Computed values

Crystal, Space group, Case, Method, Remark, Result
polar orthorhombic (Pca21) Hf0.5Zr0.5O2 with Sr on 6.25% of the cation sites and Ta on 12.5% of the cation sites, -, "stress-free, one quasi-random Hf13Zr13Ta4Sr2O64 cell, single domain, axis 1 the long one and 3 along the polarization as counted from fluorite", DFT-LDA, not checked against measurements, "piezoelectric constant d33 -1.5 pm/V; piezoelectric constant d31 -1.4 pm/V; piezoelectric constant d32 -3.6 pm/V; piezoelectric constant d15 -0.4 pm/V; piezoelectric constant d24 12.5 pm/V; piezoelectric constant d33,f of a clamped film (along c) -3.13 pm/V"
heavily Sb-doped Si₃Ge (P-4m2) with 1.56% substitution on the Ge sublattice (1.9×10²⁰ cm⁻³), -, "ordered alloy, periodic array of neutral dopants, at the undoped r2SCAN lattice, no spin-orbit coupling", TASK on r²SCAN geometries, the same calculation in HSE06 missed its lab check, theoretical change in the band gap (undoped host with as many electrons in jellium) -0.008 eV
"In-Ga-Zn oxide (amorphous, 1:1:2 metal atomic ratio)", -, "O atom (bonded to 4 Zn; 3.61 Å from the defect) at an O vacancy holding one H (charge +1; as H on metal; the missing O was bonded to 1 In, 1 Ga and 2 Zn; nearest metals Ga at 1.8 Å, Zn at 2.2 Å, In at 2.5 Å, Zn at 2.9 Å and Ga at 3.2 Å)", LAK on r²SCAN geometries, such values missed their lab check; a learned potential made the glass, quadrupole coupling C_Q of ¹⁷O 2.95 MHz
monoclinic ZrO2, P21/c, "Nb on Zr's site, charge 0, spin 1/2, about C1 symmetry, nucleus: O with 2 Zr at 2.07 to 2.08 Å and 1 Nb at 2.08 Å, 2.08 Å from the atom with the most spin", HSE06 hybrid DFT, "the sign means little, as η is near 1", quadrupole coupling eQVzz/h of ¹⁷O 1.10 MHz; field-gradient asymmetry η 0.98
monoclinic hafnium oxide, P2₁/c, "Hᵢ–Ca(Hf), net spin 1 μB at charge -2 and 0 μB at charge -3, in a metastable form at charge -2", r2SCAN meta-GGA, one charge is never the lowest (negative U); the pair isn't bound at some charges; this method missed its lab check, transition level above valence band (-2/-3) 2.31 eV; transition level below conduction band (-2/-3) 2.28 eV
α-Al2O3, R-3c, "C on Al's site next to Ca on Al's site, charge +1, spin 1/2, about C1 symmetry, nucleus: Al with 6 O at 1.84 to 1.97 Å, 3.85 Å from the atom with the most spin", r²SCAN on HSE06 geometries, "a lower, rearranged state exists", net spin on the atom (in its Voronoi cell) 0.010 electrons
short-circuited Al(111)/Hf₀.₅Zr₀.₅O₂(001)/Al(111) capacitor with a polar Pca2_1 film, -, "8 cation planes thick, ordered alloy, fcc Al strained to fit the film, abrupt single-domain model, polarization counted from cubic fluorite", LDA on r²SCAN+rVV10 geometries, not checked against measurements; the electrode is strained by up to 6.9%, out-of-plane electric field in the film (negative if it opposes the polarization) 1.2 MV/cm
Mg3CdTe4, P-43m, "Pd on Cd's site, an ordered alloy", HSE06 hybrid DFT, "spin-orbit coupling matters here, and is left out; less sure for a partly filled d or f shell; the host's gap may be too narrow", transition level above valence band (+1/0) 0.37 eV; transition level below conduction band (+1/0) 2.38 eV; transition level above valence band (0/-1) 1.24 eV; transition level below conduction band (0/-1) 1.52 eV; transition level above valence band (-1/-2) 2.43 eV; transition level below conduction band (-1/-2) 0.33 eV
HfZrO4, Pc, "N on O's site next to Y on Zr's site, an ordered alloy, in its lowest form at each charge", DD-r²SCAN, not checked against measurements, "lowest principal value of the elastic dipole (positive if it expands the crystal) (charge +2, Fermi level at the valence band top) 10.3 eV; middle principal value of the elastic dipole (positive if it expands the crystal) (charge +2, Fermi level at the valence band top) 18.3 eV; highest principal value of the elastic dipole (positive if it expands the crystal) (charge +2, Fermi level at the valence band top) 20.5 eV"
a-ZrO₂/a-SiO₂ interface with a nearby oxygen vacancy, -, 0.3 Å into the amorphous ZrO2 from interface 1, HSE06 hybrid DFT, one site in one model; shallow levels aren't counted; a lower structure may be missing, stable charge with the Fermi level at the VBM of amorphous ZrO2 2 e; stable charge with the Fermi level at the CBM of amorphous ZrO2 -2 e
clean β-Si₃N₄(0001) surface, -, "Si atom (in C8H21N2Si; bonded to H and 2 N, and to N of the surface) of reacted SiH2(NEt2)2 (split into C8H21N2Si (on N and Si) and H (on Si)), coverage 0.67 per nm²", PBEsol ΔSCF on r²SCAN+rVV10 geometries, "not checked against measurements; the surface is metastable, as it has a lower form; other products may be lower", core-level Si 2p3/2 binding-energy shift (relative to Si bonded to 2 H and 2 N in gaseous SiH2(NEt2)2) 1.36 eV
TaAl₃ (tantalum trialuminide), I4/mmm, "D022 structure, in hydrostatic tension", r2SCAN meta-GGA, -, distance between the Ta-Al neighbours that the load stretches most (at 10% mean linear strain) 3.152 Å; distance between the Ta-Al neighbours that the load stretches most (at 12% mean linear strain) 3.212 Å; distance between the Ta-Al neighbours that the load stretches most (at 14% mean linear strain) 3.272 Å; distance between the Ta-Al neighbours that the load stretches most (at 16% mean linear strain) 3.334 Å; distance between the Ta-Al neighbours that the load stretches most (at 18% mean linear strain) 3.395 Å; distance between the Ta-Al neighbours that the load stretches most (at 20% mean linear strain) 3.459 Å
bixbyite In2O3, Ia-3, "B on In's site, C2-symmetric In site, charge +3, 1 unpaired electron, B relaxed off the site", r2SCAN meta-GGA, -, on-site force constant of B (softest direction) 19.3 eV/Å²; on-site force constant of B (intermediate direction) 22.7 eV/Å²; on-site force constant of B (stiffest direction) 32.8 eV/Å²
post-reactive complex in the gas-phase reaction of TaHF₄ with H₂ to give TaH₂F₃ and HF, -, singlet, PW6B95-D3(BJ)//ωB97X-D3(BJ), not checked against measurements, enthalpy at 298 K relative to the separated reactants 147.3 kJ/mol
pristine (111) facet of Ir, -, "ordered monolayer of the alkyne C8H6 (R-C≡CH → RCC* + ½ H2, R = phenyl), 4.49 molecules per nm², 2 per cell", rev-vdW-DF2, this kind of calculation missed its lab check, "monolayer thickness (from the uncoated surface's top atom to the molecules', not counting H) 6.0 Å"
HfO₂ on InGaZn₄O₇ (both amorphous), -, O atom (bonded to 1 O at 1.44 Å and 2 Hf at 2.23 to 2.25 Å; 2.8 Å from the defect's centre; 1.2 Å into the amorphous HfO2 from the interface) at In on Hf's site (charge +1; 0.6 Å into the amorphous HfO2 from the interface) in a stack, r²SCAN ΔSCF on HSE06 geometries, atoms' shifts narrowly missed their lab check; one small model of the interface; includes a wider rearrangement of the stack, core-level O 1s binding-energy shift (relative to the same atom without the defect) 1.97 eV
Ga-Zn-O in the amorphous phase (Ga:Zn at. ratio 1:2), -, "O atom (bonded to 4 Zn; 3.93 Å from the defect) at interstitial H (charge -1; as H on metal; nearest metals Ga at 1.6 Å, Zn at 1.7 Å, Zn at 2.8 Å, Ga at 3.1 Å and Zn at 3.4 Å)", r2SCAN meta-GGA, such values missed their lab check; a learned potential made the glass; usually not the lowest form at this charge; includes a lasting rearrangement of the glass, quadrupole coupling C_Q of ¹⁷O -1.42 MHz; field-gradient asymmetry η 0.61
YAG (YAG), -, "vanadium incorporated on the aluminum sublattice, on the 16a site with 6 O neighbours at a mean 1.92 Å", DD-RSH-CAM, -, "distance from the V atom to its nearest neighbour, O (charge -1) 2.11 Å; displacement of the V atom from the lattice site (charge -1) 0.00 Å; distance from the V atom to its nearest neighbour, O (charge -2) 2.11 Å; displacement of the V atom from the lattice site (charge -2) 0.01 Å"
a single Ag adatom on Ag(111) under 1.5% of biaxial tension, -, -, r²SCAN+rVV10, not checked against measurements, hopping diffusion barrier in the easiest direction 0.066 eV
antipolar orthorhombic (Pbca) Hf0.5Zr0.5O2 with Ge on 3.12% of the cation sites and Ce on 3.12% of the cation sites, -, "stress-free, one quasi-random Hf15Zr15GeCeO64 cell", r²SCAN+rVV10, -, mean Bader charge of Ge 2.48 e; mean Bader charge of Hf 2.73 e; mean Bader charge of Zr 2.69 e; mean Bader charge of Ce 2.41 e; mean Bader charge of O -1.35 e
"In-Ga-Zn oxide (amorphous, 1:4:1 metal atomic ratio)", -, "Ga atom (bonded to 6 O at 1.89 to 2.08 Å), defect-free, quenched sample 7", HSE06 on r²SCAN geometries, "such values missed their lab check; a learned potential made the glass; the sign means little, as η is near 1", quadrupole coupling C_Q of ⁷¹Ga -11.3 MHz
pristine TiN (100) facet, -, "surface Ti atom (bonded to 5 N, and to N of the adsorbate; level with the adsorbate-free surface's top heavy atom; one of 3 alike) beside intact adsorbed Hf(NEtMe)4, coverage 0.56 per nm²", PBEsol ΔSCF on r²SCAN+rVV10 geometries, "its lab check passed, but had no case like this; its calibration, in a metal, may not carry over", "core-level Ti 2p3/2 binding energy (from the Fermi level, calibrated to one measured line) 454.88 eV"
interstitial H in amorphous In-Sn-Zn oxide (In:Sn:Zn = 1:1:1), -, "150-atom sample no. 2, Fermi level at the conduction band minimum, against ½H2", r2SCAN meta-GGA, "a learned potential made the glass; the activation energy is too high, to judge by measurements on In-Ga-Zn oxides", lowest formation energy plus long-range migration barrier (charge +1) -0.30 eV
H segregated to the coincidence interface between Cu(111) and W(110), -, "one solute atom per 1.11 nm², matched at 10:8 surface cells, rotated by 5.3°, W strained by -0.3% and -2.3%", RPBE, "the same calculation in r2SCAN missed its lab check; an idealized interface, with no sites tried inside the W; the conductor would break within itself first", Rice-Wang change in the work of separation per solute atom (negative if embrittling) (solute on the Cu fracture surface) -0.29 eV